First-principles data

GGA-PBEsol run on α-cristobalite SiO2(101) slab bearing 4.9 single silanols (≡Si-OH) per square nanometer of surface, band of the antisymmetric Mo-Cl stretch of Cl bonded to Mo (one mode per cell) at the reacting site after the step O-MoCl4* + H2S → O-MoCl3(SH)* + HCl (earlier: MoCl5 binds at O-H and loses Cl as HCl), lateral cell size 1.6 nm² (remark: the product may have lower forms) finished: average length of the stretching bonds = 2.277 angstrom